First-principles data

Formula, System, Method, Remark, Result
the reaction Ru(C2H5)Cp(CO)2* + H* → RuCp(CO)2* + C2H6* on Ru(10-15) precovered with 11.8 H per nm², 1.69 nm² cell, harmonic transition-state theory on optB88-vdW//rev-vdW-DF2, "the same calculation in rev-vdW-DF2 missed its lab check on clean surfaces' barriers; may be too fast, as any rise to the separated fragments isn't counted", "log10 of the forward rate constant in s⁻¹ at 200 °C, per site at unit coverages 1.5; log10 of the forward rate constant in s⁻¹ at 300 °C, per site at unit coverages 3.6; log10 of the forward rate constant in s⁻¹ at 400 °C, per site at unit coverages 5.0"
Langmuir–Hinshelwood step MoBr₄* + Al* → MoBr₃* + AlBr* on the (110) surface of Mo precovered with 14.3 Al per nm², slab area 1.12 × 10⁻¹⁴ cm² per cell, harmonic transition-state theory on r2SCAN+rVV10//rev-vdW-DF2, "the same calculation in rev-vdW-DF2 missed its lab check on clean surfaces' barriers; it may split as it lands; may be too fast, as any rise to the separated fragments isn't counted", "log10 of the forward rate constant in s⁻¹ at 200 °C, per site at unit coverages 6.0; log10 of the forward rate constant in s⁻¹ at 300 °C, per site at unit coverages 7.2; log10 of the forward rate constant in s⁻¹ at 400 °C, per site at unit coverages 8.0"
the reaction Si2H6* → SiH3SiH2* + H* on Rh(111) precovered with 1.3 hfac per nm², "1.57 nm² cell, hfac: hexafluoroacetylacetonate", harmonic transition-state theory on optB88-vdW//rev-vdW-DF2, the same calculation in rev-vdW-DF2 missed its lab check on clean surfaces' barriers; it may split as it lands; no saddle was found on the path; further bonds break past the saddle, "200 °C forward rate constant, log10(k/s⁻¹) 12.8; 300 °C forward rate constant, log10(k/s⁻¹) 13.0; 400 °C forward rate constant, log10(k/s⁻¹) 13.1"
the reaction Ir(MeCp)(cod)* → Ir(cyclo[C(CH2)CHCHCHCH])(cod)* + H* on Ir(111) precovered with 3.7 NH per nm², "1.61 nm² cell, cod: 1,5-cyclooctadiene", harmonic transition-state theory on RPBE//rev-vdW-DF2, "the layer has a lower arrangement that the search missed; the search may have missed a lower arrangement of the layer; may be too fast, as any rise to the separated fragments isn't counted; the reactant is unbound in this method, so this means little", "200 °C forward rate constant, log10(k/s⁻¹) -3.6; 300 °C forward rate constant, log10(k/s⁻¹) -0.8; 400 °C forward rate constant, log10(k/s⁻¹) 1.2"